DFT results

Within r2SCAN meta-GGA, O4SnZr (P2/c) is found to have a mean voltage with Li down to 1.5 V of 1.82 V, a capacity for Li down to 1.5 V of 326 mAh/g, a change of volume with Li down to 1.5 V of 60 % and a share of the capacity that fully reducing Sn could supply of 100 %. CuLiO2 (C2/m) was studied in r2SCAN meta-GGA, where its mean voltage with Li down to 1.5 V equals 2.26 V, its capacity for Li down to 1.5 V equals 785 mAh/g, its change of volume with Li down to 1.5 V equals 59 % and its share of the capacity that fully reducing Cu could supply equals 100 %. perovskite BiO3Sr was studied in r2SCAN meta-GGA, where its mean voltage with Li down to 1.5 V equals 1.97 V, its capacity for Li down to 1.5 V equals 311 mAh/g, its change of volume with Li down to 1.5 V equals 53 % and its share of the capacity that fully reducing Bi could supply equals 100 %. Within r2SCAN meta-GGA, Bi3O6Sc (R-3) is found to have a mean voltage with Li down to 1.5 V of 1.94 V, a capacity for Li down to 1.5 V of 314 mAh/g, a change of volume with Li down to 1.5 V of 53 % and a share of the capacity that fully reducing Bi could supply of 100 %. Within r2SCAN meta-GGA, CaO3Sn (R-3) is found to have a mean voltage with Li down to 1.5 V of 1.78 V, a capacity for Li down to 1.5 V of 86 mAh/g, a change of volume with Li down to 1.5 V of 6 % and a share of the capacity that fully reducing Sn could supply of 100 %. calcite-type BFeO3 was studied in r²SCAN+U, where its mean voltage with Li down to 1.5 V equals 2.14 V, its capacity for Li down to 1.5 V equals 701 mAh/g, its change of volume with Li down to 1.5 V equals 60 % and its share of the capacity that fully reducing Fe could supply equals 100 %.